Calculated properties

formula; symmetry; system; theory; result
Ti3Sn; Cmcm; -; r2SCAN+SOC; average volume per atom 17.8 Å³/atom
Heusler FeCo2Ge; No. 225; -1.2% [110] uniaxial strain; r2SCAN meta-GGA; "D(E) averaged from about 0.2 eV below to about 0.2 eV above EF 0.154 states/eV per atom; mean carrier speed at the Fermi energy 9.805 10⁵ m/s; spin polarization near EF 95.36 %; largest single-site spin moment (m_max) 3.140 μ_B; energy relative to the unstrained structure 1.337 meV per atom; tension-positive uniaxial stress -3.208 GPa"
KZnSb; No. 216; -; mTASK; theoretical smallest direct gap 0.226 eV
GaAl6BN8; No. 216; under an applied pressure of 4.5 GPa; GGA-PBEsol; average volume per atom 9.8 Å³/atom